DFT results

Compound  Symmetry  Case  Method  Remark  Result
Cd2HfTiO6  R3  +3% uniaxial strain along [0001], other dimensions held  r2SCAN  doubtful  hole effective mass (harmonic mean over directions) 1.757 m_e
HfMo3Se2Te6  P3m1  -  v2-sregTM  doubtful: the run may have ended in a false, metastable or unconverged electronic or spin state  mean density of states in a window of roughly ±0.4 eV centred on E_F 0.259 states/eV per atom
Ru₃Ni₂Cu  P4mm, no. 99  -2.25% biaxial strain in the (001) plane  r2SCAN  -  mean density of states in a window of roughly ±0.2 eV centred on E_F 1.162 states/eV per atom; E(ε) − E(0) 11.54 meV atom⁻¹; average of the two in-plane principal stresses (tension taken as positive) -7.069 GPa
Y₂S₂Te  P-3m1, no. 164  -  r2SCAN  without LO-TO splitting  maximum zone-center phonon frequency (no LO-TO splitting) 288 cm^-1